Calculations on LaY2Ir9 (space group R-3m) with r²SCAN yield a plasma energy ħω_p of 3.04 eV, an rms band velocity at the Fermi level of 2.54 ×10⁵ m/s, a ρλ of 14.5 ×10⁻¹⁶ Ω m², a lowest plasma frequency ω_p of 2.95 eV, a ħω_p (max) of 3.23 eV and a best-axis ρλ of 13.9 ×10⁻¹⁶ Ω m².

With r2SCAN+rVV10, we obtain for C15H15NO3 (space group P21) an average net Bader charge per C atom of 0.26 e, an average net Bader charge per H atom of 0.06 e, an average net Bader charge per O atom of -1.21 e and an average net Bader charge per N atom of -1.28 e.

With r²SCAN, we obtain for CaPt2Al (space group Pmmn) a worst-axis resistivity scaling figure of merit ρ_0 × λ of 49.3 ×10⁻¹⁶ Ω m².

With r2SCAN+rVV10, we obtain for Ta2VTe6 (space group C2/m) a C11 of 35.8 GPa, a C12 of 20.3 GPa, a C13 of 22.0 GPa, a C22 of 91.3 GPa, a C23 of 15.4 GPa and a C33 of 72.3 GPa.

Calculations on PdGeS (space group Pca21) with r²SCAN yield a band-gap shift per unit pressure of 25.0 meV/GPa, a computed band gap volume deformation potential of -2.95 eV, a computed V(∂E_g^dir/∂V) of -4.05 eV and a bulk modulus −V(∂P/∂V) of 118 GPa.

Calculations on SrBiPuO6 (space group P-31c) with r2SCAN+U yield a net magnetic moment μ of 0.0 μ_B/atom.

With r²SCAN, we obtain for PdCuAuIn (space group F-43m) a wavelength of the reflectance dip of 420 nm and a reflectance at the local minimum of the reflection spectrum of 26 %.

Calculations on ScZrRu (space group Ima2) with r²SCAN yield a Sc 3d partial density of states at the Fermi level per eV per Sc atom of 0.85, a Zr 4d partial density of states at the Fermi level per eV per Zr atom of 1.27 and a Ru 4d partial density of states at the Fermi level per eV per Ru atom of 0.35.